With r2SCAN+U, we obtain for Sr3CoTi2O9 in P-3m1 an average frequency weighted by the Sr partial VDOS of 135 cm^-1, an average frequency weighted by the Co partial VDOS of 340 cm^-1, an average frequency weighted by the Ti partial VDOS of 298 cm^-1 and an average frequency weighted by the O partial VDOS of 394 cm^-1.
With r2SCAN+rVV10, we obtain for monoclinic neodymium diselenide (NdSe2) in P2_1/c, monoclinic an average frequency weighted by the Nd partial VDOS of 106 cm^-1 and an average frequency weighted by the Se partial VDOS of 139 cm^-1.
With r2SCAN+rVV10, we obtain for rhombohedral La3Rb4S8Y in R-3m, rhombohedral an average frequency weighted by the Rb partial VDOS of 81 cm^-1, an average frequency weighted by the La partial VDOS of 114 cm^-1, an average frequency weighted by the Y partial VDOS of 138 cm^-1 and an average frequency weighted by the S partial VDOS of 201 cm^-1.
With r2SCAN, we obtain for monoclinic rubidium carbonate (Rb2CO3) in P2_1/c, monoclinic an average frequency weighted by the Rb partial VDOS of 84 cm^-1, an average frequency weighted by the C partial VDOS of 982 cm^-1 and an average frequency weighted by the O partial VDOS of 446 cm^-1.
Calculations on monoclinic C4H5FO2 in P2_1/c, monoclinic with r2SCAN+rVV10 yield an average frequency weighted by the C partial VDOS of 861 cm^-1, an average frequency weighted by the H partial VDOS of 1650 cm^-1, an average frequency weighted by the O partial VDOS of 497 cm^-1 and an average frequency weighted by the F partial VDOS of 317 cm^-1.
With r2SCAN, we obtain for monoclinic LiO2Y an average frequency weighted by the Li partial VDOS of 395 cm^-1, an average frequency weighted by the Y partial VDOS of 201 cm^-1 and an average frequency weighted by the O partial VDOS of 391 cm^-1.
With r2SCAN, we obtain for tetragonal Ni2ScSi3 in I4/mmm, tetragonal an average frequency weighted by the Sc partial VDOS of 192 cm^-1, an average frequency weighted by the Ni partial VDOS of 219 cm^-1 and an average frequency weighted by the Si partial VDOS of 312 cm^-1.
With r2SCAN, we obtain for tetragonal CaCu4P2 in P4_2/mnm, tetragonal an average frequency weighted by the Ca partial VDOS of 209 cm^-1, an average frequency weighted by the Cu partial VDOS of 138 cm^-1 and an average frequency weighted by the P partial VDOS of 275 cm^-1.